Relaxed structures from a DFT study of Cd on In's site at the In core of the 90° Shockley partial in InP (F-43m)

They can include metastable forms and reference structures, such as a clean host or a free molecule. Learned potentials proposed many of the starting structures, and made any amorphous part.

The defect in the dipole's cell (CdIn287P288, net moment 1 μB), relaxed in r2SCAN:
576
Lattice="20.4103 -20.5032 0.021 22.9027 20.5032 -0.0398 0 0 16.707" pbc="T T T"
P 21.231 -17.523 0.017
In 23.626 -16.66 0.022
P 16.279 -14.099 0.017
P 23.514 -14.101 0.011
In 18.698 -13.246 0.015
P 11.413 -10.676 0.028
P 18.673 -10.682 0.009
In 21.087 -9.83 0.005
P 21.134 -7.268 0
P 28.298 -7.259 -0.003
In 8.965 -6.355 0.023
In 30.7 -6.426 0.016
P 30.774 -3.867 0
P 37.693 -3.923 -0.002
P 8.882 -3.791 0.024
In 3.98 -2.979 0.018
P 19.331 -0.457 -0.009
In 1.141 0.427 0.019
In 8.388 0.413 0.043
In 14.998 0.676 -0.004
P 36.879 2.931 -0.001
In 39.291 3.843 -0.018
In 24.482 3.867 -0.018
P 17.412 6.432 -0.004
P 24.593 6.422 -0.009
P 31.878 6.356 0.037
In 34.304 7.241 -0.002
In 19.816 7.274 -0.011
In 27.018 7.268 -0.002
P 12.65 9.801 -0.017
P 19.833 9.824 -0.001
P 27.054 9.831 -0.005
In 15.043 10.638 0.026
In 22.232 10.69 -0.011
In 29.475 10.691 0.01
P 22.186 13.247 -0.014
P 29.452 13.258 -0.009
In 17.392 14.036 -0.006
In 24.591 14.104 -0.017
P 24.47 16.66 -0.029
In 19.64 17.496 -0.026
P 3.573 -0.44 0.087
In 31.87 3.774 0.103
P 15.007 13.181 0.078
In 33.174 -3.067 0.262
P 33.926 -0.616 0.877
P 36.003 -0.614 1.775
Cd 11.555 0.629 1.925
In 12.659 -6.329 2.043
P 12.713 -3.749 1.951
In 15.212 -2.993 2.045
P 30.034 -0.493 1.994
In 25.374 0.446 1.987
In 6.769 3.895 2.044
In 9.057 7.304 2.038
P 17.629 -17.512 2.1
In 20.038 -16.654 2.104
P 19.914 -14.099 2.1
P 27.085 -14.061 2.072
In 15.026 -13.279 2.106
In 22.319 -13.245 2.097
P 15.034 -10.696 2.1
P 22.285 -10.687 2.09
P 29.445 -10.662 2.077
In 31.857 -9.886 2.085
In 10.208 -9.777 2.121
In 17.459 -9.836 2.099
In 24.683 -9.822 2.089
P 31.846 -7.353 2.086
P 17.514 -7.265 2.101
P 24.719 -7.267 2.083
P 10.221 -7.19 2.112
In 19.941 -6.415 2.089
In 27.117 -6.416 2.081
P 20.091 -3.852 2.09
P 27.222 -3.86 2.069
P 5.243 -3.809 2.117
In 36.519 -3.121 2.103
In 22.519 -2.975 2.074
In 29.62 -3.031 2.083
P 15.735 -0.449 2.099
P 22.927 -0.433 2.053
In 4.852 0.434 2.132
In 18.194 0.43 2.08
In 40.863 0.442 2.054
P 4.409 2.974 2.081
P 18.462 2.979 2.072
P 25.697 2.992 2.057
P 11.364 3.128 2.06
In 35.545 3.707 2.088
In 28.16 3.821 2.067
In 13.729 3.94 2.125
In 20.877 3.852 2.07
P 35.505 6.309 2.074
P 20.989 6.407 2.079
P 28.236 6.39 2.079
P 13.832 6.47 2.08
In 30.673 7.234 2.129
In 16.234 7.268 2.095
In 23.396 7.28 2.079
P 16.242 9.809 2.109
P 23.433 9.838 2.08
P 30.699 9.817 2.098
In 18.634 10.666 2.089
In 25.846 10.7 2.082
P 18.586 13.216 2.09
P 25.819 13.262 2.075
In 20.973 14.087 2.076
In 28.236 14.132 2.083
P 20.846 16.641 2.061
In 23.233 17.51 2.055
P 22.863 20.056 2.055
In 34.228 -6.526 2.212
In 7.666 -2.906 2.15
P 7.332 -0.355 2.241
P 33.032 2.877 2.239
P 34.169 -3.994 2.381
In 32.355 0.399 2.629
P 12.319 -0.489 4.028
In 28.826 0.426 4.032
In 37.119 0.418 3.996
In 11.624 -2.947 4.137
P 26.435 -0.438 4.122
P 39.602 -0.44 4.083
In 21.744 0.437 4.148
In 39.29 3.83 4.142
In 24.49 3.855 4.145
P 10.24 6.532 4.144
P 24.449 16.651 4.148
In 19.649 17.526 4.14
P 21.236 -17.523 4.19
In 23.634 -16.664 4.191
P 16.278 -14.111 4.187
P 23.509 -14.109 4.185
In 18.696 -13.254 4.185
In 25.9 -13.25 4.178
P 11.417 -10.689 4.2
P 18.676 -10.692 4.181
P 25.853 -10.698 4.175
In 28.246 -9.859 4.171
In 13.831 -9.785 4.18
In 21.089 -9.837 4.178
P 21.138 -7.277 4.172
P 28.247 -7.32 4.171
P 13.855 -7.198 4.162
In 30.661 -6.582 4.179
In 16.3 -6.373 4.179
In 23.543 -6.406 4.168
In 9.023 -6.256 4.207
P 30.641 -4.062 4.155
P 37.71 -3.899 4.202
P 16.409 -3.798 4.175
P 23.682 -3.849 4.16
P 9.056 -3.651 4.218
In 3.949 -2.986 4.192
In 18.882 -2.982 4.166
In 26.088 -2.983 4.155
P 3.578 -0.44 4.17
P 19.292 -0.438 4.194
In 1.163 0.43 4.156
In 14.657 0.444 4.249
P 29.352 2.947 4.177
P 14.918 2.989 4.153
P 22.062 2.985 4.151
P 36.855 2.965 4.16
P 7.869 3.112 4.168
In 17.311 3.846 4.173
In 10.235 4.004 4.161
P 31.874 6.347 4.239
P 17.403 6.397 4.179
P 24.605 6.417 4.159
In 34.307 7.225 4.168
In 12.646 7.306 4.17
In 19.801 7.257 4.171
In 27.028 7.277 4.163
P 12.642 9.84 4.17
P 19.827 9.81 4.174
P 27.074 9.846 4.165
In 15.051 10.626 4.206
In 22.224 10.682 4.17
In 29.497 10.725 4.178
P 22.178 13.237 4.164
P 29.504 13.306 4.167
In 17.395 14.053 4.184
In 24.581 14.096 4.161
In 31.854 3.765 4.323
P 15.028 13.16 4.254
In 8.381 0.6 4.42
In 32.933 -3.114 4.46
P 32.251 -0.633 5.101
In 10.839 0.592 5.754
P 30.172 -0.63 5.941
P 36.139 -0.493 6.144
P 20.095 -3.851 6.241
In 29.584 -3.121 6.23
In 22.52 -2.978 6.246
P 22.919 -0.436 6.231
In 40.849 0.428 6.166
In 25.336 0.46 6.23
P 25.677 3.004 6.243
P 11.418 3.056 6.196
In 20.889 3.845 6.245
In 28.125 3.852 6.237
P 13.829 6.433 6.24
In 9.049 7.309 6.244
In 23.402 7.269 6.248
P 25.802 13.241 6.248
In 28.215 14.101 6.248
P 20.844 16.654 6.233
In 23.233 17.523 6.236
P 22.885 20.074 6.207
P 17.607 -17.522 6.273
In 20.022 -16.667 6.276
P 19.904 -14.108 6.276
P 27.076 -14.059 6.286
In 22.31 -13.255 6.273
In 15.07 -13.236 6.276
P 15.051 -10.667 6.264
P 22.277 -10.695 6.269
P 29.443 -10.654 6.268
In 31.851 -9.864 6.285
In 10.213 -9.783 6.288
In 17.475 -9.822 6.265
In 24.674 -9.83 6.26
P 17.524 -7.258 6.25
P 24.706 -7.276 6.259
P 31.845 -7.328 6.292
P 10.227 -7.196 6.289
In 19.949 -6.41 6.255
In 27.106 -6.442 6.26
In 12.669 -6.335 6.284
P 27.188 -3.891 6.255
P 5.202 -3.849 6.274
P 12.741 -3.755 6.304
In 36.509 -3.037 6.272
In 7.608 -2.929 6.282
In 15.232 -2.927 6.299
P 6.999 -0.436 6.331
In 4.629 0.423 6.312
In 18.114 0.433 6.304
P 4.376 2.981 6.274
P 18.482 2.976 6.253
In 35.637 3.834 6.283
In 6.742 3.894 6.277
In 13.8 3.885 6.253
P 20.996 6.403 6.254
P 28.225 6.413 6.258
P 35.554 6.397 6.26
In 16.226 7.259 6.271
In 30.661 7.258 6.305
P 16.242 9.803 6.292
P 23.431 9.828 6.254
P 30.695 9.833 6.273
In 18.635 10.657 6.263
In 25.844 10.681 6.254
P 18.595 13.206 6.263
In 20.976 14.098 6.251
In 34.238 -6.516 6.357
P 15.665 -0.389 6.412
P 33.215 2.934 6.418
P 34.19 -3.978 6.464
In 33.834 0.448 6.809
P 10.545 -0.453 8.092
P 26.621 -0.428 8.245
In 29.118 0.433 8.173
In 37.365 0.394 8.19
P 13.897 -7.251 8.343
P 21.134 -7.267 8.348
In 16.332 -6.41 8.348
In 23.543 -6.4 8.347
P 16.483 -3.853 8.335
P 23.687 -3.838 8.337
In 18.926 -2.995 8.341
In 26.095 -2.955 8.334
In 11.264 -2.921 8.279
P 19.37 -0.461 8.323
P 39.763 -0.45 8.297
In 21.77 0.443 8.316
P 7.926 2.984 8.339
P 22.07 2.99 8.335
P 29.385 2.976 8.304
P 15.004 3.107 8.336
In 39.293 3.842 8.335
In 10.279 3.909 8.295
In 17.376 3.911 8.343
In 24.49 3.867 8.334
P 24.596 6.422 8.343
P 10.247 6.454 8.311
In 12.646 7.267 8.327
In 19.833 7.29 8.344
P 12.646 9.804 8.337
P 27.051 9.826 8.348
In 22.238 10.697 8.343
P 29.438 13.242 8.345
P 22.185 13.252 8.341
In 17.393 14.036 8.347
In 24.589 14.104 8.338
P 24.461 16.659 8.325
In 19.642 17.497 8.328
P 21.216 -17.525 8.371
In 23.608 -16.658 8.376
P 16.28 -14.1 8.369
P 23.506 -14.099 8.366
In 18.699 -13.247 8.366
In 25.885 -13.197 8.357
P 11.414 -10.678 8.382
P 18.674 -10.683 8.357
P 25.868 -10.648 8.354
In 13.842 -9.821 8.362
In 21.087 -9.83 8.356
In 28.267 -9.8 8.351
P 28.297 -7.251 8.353
In 8.948 -6.379 8.378
In 30.701 -6.423 8.369
P 30.777 -3.862 8.354
P 37.695 -3.923 8.351
P 8.849 -3.823 8.38
In 3.967 -2.982 8.373
P 3.55 -0.443 8.44
In 1.126 0.425 8.375
In 8.161 0.408 8.42
P 36.88 2.931 8.353
P 17.441 6.45 8.353
P 31.878 6.355 8.39
In 34.304 7.24 8.352
In 27.02 7.265 8.351
P 19.841 9.838 8.353
In 15.041 10.638 8.379
In 29.471 10.68 8.364
P 15.007 13.182 8.431
In 14.529 0.596 8.528
In 31.87 3.773 8.455
In 33.181 -3.068 8.617
P 33.932 -0.613 9.232
In 12.049 0.606 9.823
P 36.007 -0.618 10.121
P 12.754 -3.732 10.291
P 30.033 -0.489 10.346
In 25.391 0.448 10.335
P 27.077 -14.058 10.428
P 22.282 -10.685 10.444
P 29.443 -10.664 10.43
In 31.854 -9.884 10.437
In 17.462 -9.84 10.449
In 24.679 -9.818 10.444
P 31.845 -7.35 10.44
P 17.52 -7.272 10.446
P 24.716 -7.262 10.436
In 19.944 -6.416 10.44
In 27.114 -6.408 10.436
In 12.671 -6.314 10.391
P 20.099 -3.854 10.436
P 27.219 -3.853 10.422
In 22.524 -2.972 10.424
In 29.619 -3.028 10.436
In 15.274 -2.942 10.398
P 15.918 -0.455 10.421
P 22.951 -0.431 10.393
In 18.283 0.429 10.428
In 40.865 0.441 10.415
P 4.387 2.975 10.437
P 11.421 3.048 10.378
P 18.509 2.983 10.425
P 25.703 2.995 10.412
In 35.544 3.707 10.441
In 28.165 3.822 10.421
In 6.744 3.899 10.396
In 20.903 3.859 10.427
In 13.777 3.957 10.386
P 35.505 6.309 10.428
P 21.004 6.414 10.433
P 28.24 6.392 10.434
P 13.838 6.486 10.431
In 9.052 7.301 10.384
In 16.243 7.275 10.438
In 23.407 7.284 10.434
P 23.436 9.841 10.435
In 18.636 10.672 10.442
In 25.848 10.698 10.436
P 18.587 13.221 10.445
P 25.813 13.258 10.43
In 20.974 14.091 10.431
In 28.229 14.123 10.437
P 20.844 16.644 10.417
In 23.231 17.512 10.413
P 22.867 20.06 10.425
P 17.627 -17.513 10.457
In 20.035 -16.654 10.463
P 19.911 -14.098 10.455
In 15.028 -13.283 10.46
In 22.315 -13.244 10.454
P 15.037 -10.702 10.455
In 10.213 -9.773 10.474
P 10.231 -7.185 10.462
P 5.226 -3.82 10.471
In 36.52 -3.126 10.456
In 7.647 -2.922 10.506
In 4.786 0.43 10.51
In 30.676 7.236 10.483
P 16.245 9.816 10.462
P 30.703 9.819 10.452
In 34.228 -6.527 10.566
P 7.236 -0.385 10.639
P 33.031 2.877 10.592
P 34.169 -3.995 10.737
In 32.357 0.397 10.986
P 12.338 -0.425 12.199
In 11.646 -2.894 12.445
P 39.592 -0.44 12.437
In 28.827 0.426 12.39
In 37.108 0.418 12.354
P 21.235 -17.523 12.55
P 16.277 -14.112 12.543
P 23.506 -14.108 12.542
In 18.695 -13.255 12.542
In 25.897 -13.248 12.534
P 18.675 -10.693 12.536
P 25.851 -10.696 12.53
In 28.243 -9.856 12.521
In 13.832 -9.785 12.531
In 21.087 -9.836 12.533
P 21.137 -7.275 12.527
P 28.245 -7.318 12.523
P 13.861 -7.199 12.509
In 30.659 -6.58 12.534
In 16.311 -6.392 12.527
In 23.541 -6.403 12.523
P 30.639 -4.061 12.509
P 16.437 -3.825 12.52
P 23.681 -3.845 12.515
In 18.903 -2.989 12.519
In 26.088 -2.979 12.51
P 19.392 -0.456 12.535
P 26.434 -0.433 12.482
In 1.162 0.43 12.535
In 14.719 0.42 12.463
In 21.816 0.439 12.509
P 29.353 2.948 12.533
P 14.927 2.981 12.456
P 22.079 2.991 12.515
P 36.853 2.965 12.513
P 7.869 3.098 12.503
In 17.315 3.845 12.496
In 39.288 3.829 12.498
In 24.503 3.86 12.505
In 10.24 3.968 12.457
P 17.408 6.397 12.524
P 24.612 6.422 12.516
P 10.247 6.503 12.472
In 34.307 7.226 12.522
In 12.643 7.308 12.511
In 19.805 7.259 12.518
In 27.035 7.281 12.518
P 12.639 9.841 12.523
P 19.828 9.812 12.526
P 27.079 9.851 12.52
In 22.225 10.683 12.523
In 29.502 10.73 12.531
P 22.178 13.239 12.519
P 29.511 13.313 12.518
In 17.394 14.053 12.539
In 24.581 14.096 12.516
P 24.448 16.651 12.505
In 19.645 17.526 12.497
In 23.632 -16.663 12.554
P 11.417 -10.687 12.554
In 9.033 -6.245 12.552
P 37.708 -3.899 12.558
P 9.075 -3.637 12.559
In 3.949 -2.988 12.551
P 3.579 -0.442 12.575
P 31.874 6.349 12.594
In 15.05 10.626 12.557
P 15.027 13.16 12.609
In 8.376 0.585 12.749
In 31.854 3.766 12.677
In 32.931 -3.112 12.815
P 32.247 -0.632 13.457
In 10.883 0.628 13.978
P 30.168 -0.632 14.301
P 36.129 -0.494 14.502
In 40.839 0.429 14.524
P 11.397 3.081 14.529
In 13.767 3.895 14.502
P 17.608 -17.522 14.629
In 20.023 -16.666 14.635
P 19.903 -14.108 14.633
P 27.084 -14.064 14.634
In 22.31 -13.254 14.631
In 15.068 -13.235 14.631
P 15.05 -10.665 14.617
P 22.276 -10.695 14.624
P 29.445 -10.66 14.611
In 31.852 -9.866 14.639
In 10.214 -9.777 14.641
In 17.476 -9.825 14.622
In 24.673 -9.829 14.615
P 17.525 -7.262 14.61
P 24.704 -7.276 14.614
P 31.844 -7.329 14.645
P 10.229 -7.187 14.638
In 19.95 -6.414 14.614
In 27.105 -6.443 14.615
In 12.668 -6.324 14.62
P 20.1 -3.854 14.604
P 27.185 -3.892 14.609
P 5.218 -3.841 14.626
P 12.736 -3.737 14.625
In 29.581 -3.122 14.585
In 15.238 -3.005 14.635
In 22.525 -2.978 14.606
In 36.505 -3.037 14.628
In 7.63 -2.928 14.628
P 15.748 -0.459 14.617
P 22.934 -0.437 14.615
In 18.214 0.43 14.598
In 25.347 0.461 14.6
P 4.398 2.981 14.627
P 18.465 2.98 14.601
P 25.681 3.005 14.604
In 20.884 3.848 14.598
In 35.635 3.833 14.637
In 6.767 3.889 14.625
In 28.128 3.855 14.595
P 13.829 6.436 14.586
P 20.992 6.404 14.607
P 28.228 6.416 14.615
P 35.553 6.397 14.613
In 9.056 7.302 14.572
In 16.227 7.26 14.607
In 23.401 7.271 14.602
P 16.241 9.802 14.644
P 23.432 9.829 14.608
P 30.698 9.838 14.627
In 18.635 10.656 14.614
In 25.846 10.685 14.607
P 18.595 13.204 14.618
P 25.809 13.245 14.601
In 20.975 14.097 14.605
In 28.225 14.107 14.6
P 20.844 16.653 14.588
In 23.232 17.522 14.593
P 22.874 20.072 14.573
In 34.237 -6.517 14.711
P 7.084 -0.428 14.732
In 4.694 0.429 14.693
In 30.663 7.262 14.66
P 34.187 -3.98 14.818
P 33.214 2.935 14.773
In 33.822 0.448 15.169
P 10.901 -0.349 16.409
In 29.118 0.433 16.531
In 37.356 0.393 16.548
In 11.295 -2.871 16.622
P 26.623 -0.431 16.614
In 10.278 3.946 16.642
In 25.894 -13.201 16.707
P 25.871 -10.652 16.704
In 13.839 -9.815 16.713
In 28.271 -9.809 16.699
P 13.888 -7.241 16.69
In 16.328 -6.418 16.706
In 23.544 -6.402 16.704
P 16.475 -3.854 16.703
P 23.688 -3.841 16.697
In 18.924 -3 16.698
In 26.096 -2.958 16.691
P 39.753 -0.453 16.651
In 21.75 0.44 16.686
P 7.951 2.975 16.688
P 22.056 2.988 16.69
P 29.386 2.975 16.66
P 14.888 3.154 16.682
In 17.342 3.895 16.691
P 10.246 6.482 16.656
In 12.65 7.264 16.68
